With PET-OMat-S+D3(BJ) (machine-learned potential), we obtain for C₁₄H₂₂Cl₂Cu₂N₄O₂ (P1̄, #2) a softest optical mode frequency at q = 0 (negative if unstable) of 34.92 1/cm.

With DFT-r2SCAN, we obtain for Co2NiAl (P4/mmm) a softest optical mode frequency at q = 0 (negative if unstable) of 182.7 1/cm.

With PET-OMat-S (machine-learned potential), we obtain for NiCr₃Ta₂ (R3̄m, #166) a softest optical mode frequency at q = 0 (negative if unstable) of 136.9 1/cm.

Calculations on Ta₂HfBaO₈ (P3̄m1, #164) with vdW-DF-C09 yield a softest optical mode frequency at q = 0 (negative if unstable) of -50.18 1/cm.

With DFT-HSE06, we obtain for Zr2Ir3CuSi4 (P-4m2) a softest optical mode frequency at q = 0 (negative if unstable) of 71.74 1/cm.

Calculations on MnAlSn (P4/nmm) with DFT-PBEsol yield a softest optical mode frequency at q = 0 (negative if unstable) of 96.86 1/cm.

Calculations on Al₂CoCu₂ (I4/mmm, #139) with PET-OMat-S (machine-learned potential) yield a softest optical mode frequency at q = 0 (negative if unstable) of 139.5 1/cm.

With EAM (force field), we obtain for Ni₂PtCo₂Fe₃ (Fmmm, #69) a softest optical mode frequency at q = 0 (negative if unstable) of 73.94 1/cm.

With PBEsol+D3(BJ), we obtain for CClN (Pmmn, #59) (P = 4.5 GPa) a softest optical mode frequency at q = 0 (negative if unstable) of 106.7 1/cm.

Calculations on C₄H₁₂Br₄CuN₂ (C2/c, #15) (P = 12 GPa) with r2SCAN+D3(BJ) yield a softest optical mode frequency at q = 0 (negative if unstable) of 45.24 1/cm.

Calculations on TlCsF₂ (Amm2, #38) with PET-MAD-S 1.6 (machine-learned potential) yield a softest optical mode frequency at q = 0 (negative if unstable) of -74.69 1/cm.

With PET-OMat-S (machine-learned potential), we obtain for Cr₄SiN₃ (P6₃/mmc, #194) (remark: not the ground state) a softest optical mode frequency at q = 0 (negative if unstable) of 44.10 1/cm.